Simulation summary

Calculations on YAl2Ge2 [P-3m1] with rev-vdW-DF2 (remark: without LO-TO splitting) yield a highest-frequency Γ mode without LO–TO splitting of 279 1/cm.

With MACE-MPA-0 (machine-learned potential), we obtain for Ba2HfOS3 [Immm] (remark: without LO-TO splitting) a highest-frequency Γ mode without LO–TO splitting of 280 1/cm.

Calculations on hcp potassium metal with PBEsol (remark: without LO-TO splitting) yield a highest-frequency Γ mode without LO–TO splitting of 76 1/cm.

With HSE06, we obtain for LaN2Rh2Sr [P-4m2] (remark: without LO-TO splitting) a highest-frequency Γ mode without LO–TO splitting of 786 1/cm.